Task: estimate the r2SCAN with half a core hole result for an O atom (neighbours In at 2.11 Å (which has 5 O), In at 2.15 Å (5 O), In at 2.18 Å (6 O), In at 2.35 Å (6 O)) in amorphous indium gallium zinc oxide with an atomic ratio of In:Ga:Zn = 10:1:1 (no defects, quench #4, broadening = 1 eV, energy calibrated to expt. ZnO peak) (remark: such values missed their lab check; a learned potential made the glass).
Answer: onset of the O K-edge absorption (where the cross-section reaches 0.25 Mb) 531.06 eV, centroid of the O K-edge absorption (over 528 to 548 eV) 538.81 eV, peak energy of the O K-edge absorption (1st of 2 peaks) 533.2 eV and peak energy of the O K-edge absorption (2nd of 2 peaks) 540.3 eV

Q: What does r2SCAN with half a core hole give for an O atom (neighbours Zn at 1.91 Å (which has 4 O), Zn at 1.91 Å (4 O), Zn at 1.94 Å (4 O), Zn at 2.05 Å (5 O)) in non-crystalline In-Zn oxide of metal composition In:Zn = 1:3 (no defects, quench #4, broadening = 1 eV, energy calibrated to expt. ZnO peak) (remark: such values missed their lab check; a learned potential made the glass)?
A: The onset of the O K-edge absorption (where the cross-section reaches 0.25 Mb) is 532.67 eV, the centroid of the O K-edge absorption (over 528 to 548 eV) is 539.12 eV, the peak energy of the O K-edge absorption (1st of 2 peaks) is 537.0 eV and the peak energy of the O K-edge absorption (2nd of 2 peaks) is 542.8 eV.

Task: estimate the r2SCAN with half a core hole result for an O atom (neighbours Ga at 1.85 Å (which has 5 O), In at 2.05 Å (5 O), In at 2.05 Å (4 O)) in amorphous indium gallium zinc oxide with an atomic ratio of In:Ga:Zn = 4:1:1 (no defects, quench #2, broadening = 1 eV, energy calibrated to expt. ZnO peak) (remark: such values missed their lab check; a learned potential made the glass).
Answer: onset of the O K-edge absorption (where the cross-section reaches 0.25 Mb) 532.32 eV, centroid of the O K-edge absorption (over 528 to 548 eV) 538.72 eV, peak energy of the O K-edge absorption (1st of 2 peaks) 534.9 eV and peak energy of the O K-edge absorption (2nd of 2 peaks) 537.7 eV

Q: What does r2SCAN with a full core hole give for an O atom (neighbours Ga at 1.90 Å (which has 4 O), In at 2.22 Å (6 O), In at 2.32 Å (6 O)) in amorphous In-Ga-Zn oxide (In:Ga:Zn = 3:1:1) (defect-free, quenched sample 4, 1 eV broadening, energy scale calibrated to ZnO's measured peak) (remark: such values missed their lab check; a learned potential made the glass)?
A: The onset of the O K-edge absorption (where the cross-section reaches 0.25 Mb) is 531.59 eV, the centroid of the O K-edge absorption (over 528 to 548 eV) is 538.10 eV, the peak energy of the O K-edge absorption (1st of 3 peaks) is 533.5 eV, the peak energy of the O K-edge absorption (2nd of 3 peaks) is 537.2 eV and the peak energy of the O K-edge absorption (3rd of 3 peaks) is 543.5 eV.

Q: What does LAK with a full core hole on r2SCAN geometries give for an O atom (neighbours Ga at 1.95 Å (which has 4 O), Ga at 1.99 Å (5 O), Zn at 2.01 Å (4 O), In at 2.23 Å (5 O)) in a-InGaZnO4 cooled at a rate of 270 × 10¹² K/s (no defects, quench #4, broadening = 1 eV, energy calibrated to expt. ZnO peak) (remark: such values missed their lab check; a learned potential made the glass)?
A: The onset of the O K-edge absorption (where the cross-section reaches 0.25 Mb) is 532.27 eV, the centroid of the O K-edge absorption (over 528 to 548 eV) is 538.80 eV, the peak energy of the O K-edge absorption (1st of 3 peaks) is 533.8 eV, the peak energy of the O K-edge absorption (2nd of 3 peaks) is 539.9 eV and the peak energy of the O K-edge absorption (3rd of 3 peaks) is 545.5 eV.

Task: estimate the r2SCAN with half a core hole result for an O atom (of a hydroxyl; neighbours Ga at 2.04 Å (which has 5 O), In at 2.09 Å (6 O); H at 0.982 Å; 0.98 Å from the defect) at interstitial H (charge +1; as a hydroxyl; nearest metals In at 2.7 Å, Ga at 2.7 Å, In at 2.7 Å, Ga at 2.8 Å and In at 2.9 Å) in non-crystalline In-Ga oxide of metal composition In:Ga = 1:1 (convolved with a 1 eV broadening function, energies calibrated on the observed peak of ZnO) (remark: such values missed their lab check; a learned potential made the glass; includes a lasting rearrangement of the glass).
Answer: onset of the O K-edge absorption (where the cross-section reaches 0.25 Mb) 532.83 eV, centroid of the O K-edge absorption (over 528 to 548 eV) 540.34 eV, peak energy of the O K-edge absorption (1st of 4 peaks) 533.7 eV, peak energy of the O K-edge absorption (2nd of 4 peaks) 537.0 eV, peak energy of the O K-edge absorption (3rd of 4 peaks) 539.3 eV and peak energy of the O K-edge absorption (4th of 4 peaks) 542.2 eV

Q: What does LAK with a full core hole on r2SCAN geometries give for an O atom (neighbours Ga at 1.87 Å (which has 5 O), Ga at 1.88 Å (5 O), Zn at 2.01 Å (5 O)) in amorphous In-Ga-Zn oxide (In:Ga:Zn = 1:2:1) (defect-free, quenched sample 1, 1 eV broadening, energy scale calibrated to ZnO's measured peak) (remark: such values missed their lab check; a learned potential made the glass)?
A: The onset of the O K-edge absorption (where the cross-section reaches 0.25 Mb) is 531.74 eV, the centroid of the O K-edge absorption (over 528 to 548 eV) is 539.12 eV, the peak energy of the O K-edge absorption (1st of 5 peaks) is 533.7 eV, the peak energy of the O K-edge absorption (2nd of 5 peaks) is 536.5 eV, the peak energy of the O K-edge absorption (3rd of 5 peaks) is 539.3 eV and the peak energy of the O K-edge absorption (4th of 5 peaks) is 543.2 eV.

Task: estimate the LAK with a full core hole on r2SCAN geometries result for an O atom (neighbours Zn at 2.00 Å (which has 3 O), In at 2.06 Å (5 O), In at 2.11 Å (5 O); 2.92 Å from the defect) at an O vacancy (charge 0; the missing O was bonded to 3 In and 1 Zn; nearest metals Zn at 1.8 Å, In at 1.9 Å, In at 2.1 Å, In at 2.2 Å and In at 3.6 Å) in amorphous indium gallium zinc oxide with an atomic ratio of In:Ga:Zn = 2:1:1 (convolved with a 1 eV broadening function, energies calibrated on the observed peak of ZnO) (remark: such values missed their lab check; a learned potential made the glass; includes a lasting rearrangement of the glass).
Answer: onset of the O K-edge absorption (where the cross-section reaches 0.25 Mb) 530.83 eV, centroid of the O K-edge absorption (over 528 to 548 eV) 538.55 eV, peak energy of the O K-edge absorption (1st of 5 peaks) 532.7 eV, peak energy of the O K-edge absorption (2nd of 5 peaks) 535.0 eV, peak energy of the O K-edge absorption (3rd of 5 peaks) 537.9 eV and peak energy of the O K-edge absorption (4th of 5 peaks) 541.7 eV

Task: estimate the LAK with a full core hole on r2SCAN geometries result for an O atom (neighbours In at 2.08 Å (which has 4 O), In at 2.09 Å (5 O), In at 2.63 Å (6 O); 3.28 Å from the defect) at an O vacancy (charge 0; the missing O was bonded to 3 In and 1 Ga; nearest metals In at 1.9 Å, In at 2.2 Å, In at 2.5 Å, Ga at 3.1 Å and Ga at 3.5 Å) in non-crystalline In-Ga oxide of metal composition In:Ga = 3:1 (convolved with a 1 eV broadening function, energies calibrated on the observed peak of ZnO) (remark: such values missed their lab check; a learned potential made the glass; it may ionize in a larger cell; includes a lasting rearrangement of the glass).
Answer: onset of the O K-edge absorption (where the cross-section reaches 0.25 Mb) 529.79 eV, centroid of the O K-edge absorption (over 528 to 548 eV) 537.96 eV, peak energy of the O K-edge absorption (1st of 3 peaks) 532.9 eV, peak energy of the O K-edge absorption (2nd of 3 peaks) 537.5 eV and peak energy of the O K-edge absorption (3rd of 3 peaks) 542.6 eV

Q: What does r2SCAN with a full core hole give for an O atom (neighbours Ga at 1.81 Å (which has 4 O), Zn at 1.93 Å (4 O), In at 2.09 Å (5 O)) in amorphous In-Ga-Zn oxide (In:Ga:Zn = 1:3:2) (defect-free, quenched sample 4, 1 eV broadening, energy scale calibrated to ZnO's measured peak) (remark: such values missed their lab check; a learned potential made the glass)?
A: The onset of the O K-edge absorption (where the cross-section reaches 0.25 Mb) is 532.15 eV, the centroid of the O K-edge absorption (over 528 to 548 eV) is 538.83 eV, the peak energy of the O K-edge absorption (1st of 4 peaks) is 536.3 eV, the peak energy of the O K-edge absorption (2nd of 4 peaks) is 539.9 eV, the peak energy of the O K-edge absorption (3rd of 4 peaks) is 542.0 eV and the peak energy of the O K-edge absorption (4th of 4 peaks) is 547.0 eV.

Q: What does r2SCAN with half a core hole give for an O atom (neighbours Ga at 1.82 Å (which has 4 O), Ga at 1.85 Å (4 O), In at 2.07 Å (5 O); 2.33 Å from the defect) at an O vacancy (charge +2; the missing O was bonded to 2 In, 1 Ga and 1 Zn; nearest metals Ga at 2.0 Å, In at 2.1 Å, In at 2.5 Å, Zn at 2.6 Å and Zn at 3.2 Å) in amorphous indium gallium zinc oxide with an atomic ratio of In:Ga:Zn = 4:2:3 (convolved with a 1 eV broadening function, energies calibrated on the observed peak of ZnO) (remark: such values missed their lab check; a learned potential made the glass)?
A: The onset of the O K-edge absorption (where the cross-section reaches 0.25 Mb) is 532.58 eV, the centroid of the O K-edge absorption (over 528 to 548 eV) is 539.38 eV and the peak energy of the O K-edge absorption (the only peak) is 536.9 eV.

Task: estimate the LAK with a full core hole on r2SCAN geometries result for an O atom (neighbours Zn at 2.04 Å (which has 5 O), In at 2.06 Å (5 O), In at 2.09 Å (5 O), Zn at 2.10 Å (5 O)) in amorphous In-Zn oxide (In:Zn = 1:1) (defect-free, quenched sample 4, 1 eV broadening, energy scale calibrated to ZnO's measured peak) (remark: such values missed their lab check; a learned potential made the glass).
Answer: onset of the O K-edge absorption (where the cross-section reaches 0.25 Mb) 531.69 eV, centroid of the O K-edge absorption (over 528 to 548 eV) 538.46 eV, peak energy of the O K-edge absorption (1st of 3 peaks) 535.4 eV, peak energy of the O K-edge absorption (2nd of 3 peaks) 538.9 eV and peak energy of the O K-edge absorption (3rd of 3 peaks) 541.9 eV

Task: estimate the r2SCAN with a full core hole result for an O atom (neighbours Ga at 1.83 Å (which has 4 O), Ga at 1.86 Å (5 O), Zn at 2.11 Å (5 O); 3.39 Å from the defect) at an O vacancy (charge 0; the missing O was bonded to 2 In and 2 Zn; nearest metals In at 2.0 Å, In at 2.2 Å, Zn at 2.6 Å, Zn at 3.1 Å and In at 3.7 Å) in amorphous indium gallium zinc oxide with an atomic ratio of In:Ga:Zn = 2:1:2 (convolved with a 1 eV broadening function, energies calibrated on the observed peak of ZnO) (remark: such values missed their lab check; a learned potential made the glass; it may ionize in a larger cell).
Answer: onset of the O K-edge absorption (where the cross-section reaches 0.25 Mb) 532.45 eV, centroid of the O K-edge absorption (over 528 to 548 eV) 538.47 eV, peak energy of the O K-edge absorption (1st of 2 peaks) 534.7 eV and peak energy of the O K-edge absorption (2nd of 2 peaks) 537.5 eV

Task: estimate the r2SCAN with half a core hole result for an O atom (of a hydroxyl; neighbours Zn at 1.94 Å (which has 4 O), Zn at 2.03 Å (5 O), Zn at 2.07 Å (4 O); H at 1.020 Å; 1.02 Å from the defect) at interstitial H (charge +1; as a hydroxyl; nearest metals Zn at 2.2 Å, Zn at 2.4 Å, Zn at 2.4 Å, Ga at 2.6 Å and Zn at 2.8 Å) in amorphous indium gallium zinc oxide with an atomic ratio of In:Ga:Zn = 1:3:6 (convolved with a 1 eV broadening function, energies calibrated on the observed peak of ZnO) (remark: such values missed their lab check; a learned potential made the glass; includes a lasting rearrangement of the glass).
Answer: onset of the O K-edge absorption (where the cross-section reaches 0.25 Mb) 533.95 eV, centroid of the O K-edge absorption (over 528 to 548 eV) 540.34 eV, peak energy of the O K-edge absorption (1st of 3 peaks) 537.9 eV, peak energy of the O K-edge absorption (2nd of 3 peaks) 540.9 eV and peak energy of the O K-edge absorption (3rd of 3 peaks) 542.5 eV

Task: estimate the LAK with a full core hole on r2SCAN geometries result for an O atom (neighbours In at 2.13 Å (which has 6 O), In at 2.15 Å (6 O), In at 2.18 Å (5 O)) in amorphous indium gallium zinc oxide with an atomic ratio of In:Ga:Zn = 3:1:2 (no defects, quench #2, broadening = 1 eV, energy calibrated to expt. ZnO peak) (remark: such values missed their lab check; a learned potential made the glass).
Answer: onset of the O K-edge absorption (where the cross-section reaches 0.25 Mb) 530.74 eV, centroid of the O K-edge absorption (over 528 to 548 eV) 537.78 eV, peak energy of the O K-edge absorption (1st of 3 peaks) 533.0 eV, peak energy of the O K-edge absorption (2nd of 3 peaks) 534.9 eV and peak energy of the O K-edge absorption (3rd of 3 peaks) 538.9 eV

Task: estimate the LAK with a full core hole on r2SCAN geometries result for an O atom (neighbours In at 2.06 Å (which has 6 O), In at 2.07 Å (5 O), In at 2.08 Å (5 O)) in amorphous indium gallium zinc oxide with an atomic ratio of In:Ga:Zn = 5:1:3 (no defects, quench #3, broadening = 1 eV, energy calibrated to expt. ZnO peak) (remark: such values missed their lab check; a learned potential made the glass).
Answer: onset of the O K-edge absorption (where the cross-section reaches 0.25 Mb) 531.57 eV, centroid of the O K-edge absorption (over 528 to 548 eV) 538.12 eV, peak energy of the O K-edge absorption (1st of 4 peaks) 533.2 eV, peak energy of the O K-edge absorption (2nd of 4 peaks) 535.3 eV, peak energy of the O K-edge absorption (3rd of 4 peaks) 537.0 eV and peak energy of the O K-edge absorption (4th of 4 peaks) 539.8 eV